DFT results

| crystal | symmetry | system | theory | result |
|---|---|---|---|---|
| antiperovskite Y3AlC(100) surface | - | outermost layer Y2C, subsurface YAl and, on the other side, outermost layer YAl, subsurface Y2C | r²SCAN | mean E_surf 1.22 J/m2; azimuthally averaged mean surface stress (tensile > 0) 0.9 N/m |
| CrTa2Se2S4(0001) surface | R3m, #160 | outermost layer S, subsurface Ta, S and Se | r2SCAN+rVV10 | mean E_surf 0.19 J/m2; cleavage energy per unit area 23.3 meV Å⁻²; azimuthally averaged mean surface stress (tensile > 0) -0.1 N/m |
| Sr2PdO3 | Immm | (110) surface, ending in O over Sr2PdO2 and, on the other side, ending in Sr2PdO2 over O | r²SCAN | mean E_surf 1.11 J/m2; azimuthally averaged mean surface stress (tensile > 0) 0.7 N/m |
| BaSrCa2S4(001) surface | Imma, #74 | outermost layer S, subsurface SrCa and, on the other side, outermost layer BaCaS2, subsurface S | r2SCAN+rVV10 | mean E_surf 0.54 J/m2; azimuthally averaged mean surface stress (tensile > 0) 1.0 N/m |
| BaCaMgF6(10-11) surface | P-31c, #163 | outermost layer F, subsurface BaF (out of BaF2) and Mg and, on the other side, outermost layer F (out of BaF2), subsurface Mg and F | r²SCAN | mean E_surf 0.60 J/m2; energy of occupied surface states above the valence band maximum 0.51 eV; onset of empty surface states below the bulk CB edge 0.18 eV; azimuthally averaged mean surface stress (tensile > 0) 0.1 N/m |
| CaMgMnF6(10-11) surface | P-31c, #163 | outermost layer F (out of MgF), subsurface F, Mn and MgF and, on the other side, outermost layer F, subsurface Mg (out of MgF) and F | r2SCAN+U | mean E_surf 0.64 J/m2; energy of occupied surface states above the valence band maximum 0.70 eV; onset of empty surface states below the bulk CB edge 0.17 eV; azimuthally averaged mean surface stress (tensile > 0) 0.1 N/m |
| Cu3VTe3S(02-21) surface | R3m, #160 | outermost layer Cu, subsurface 2 Cu and, on the other side, outermost layer V, subsurface TeS | r²SCAN | mean E_surf 0.53 J/m2; azimuthally averaged mean surface stress (tensile > 0) 0.1 N/m |
| Ba5Bi2P(100) surface | C2/c, #15 | outermost layer Ba, subsurface Ba and Bi and, on the other side, outermost layer Ba, subsurface Bi | r2SCAN+rVV10 | mean E_surf 0.54 J/m2; azimuthally averaged mean surface stress (tensile > 0) 0.6 N/m |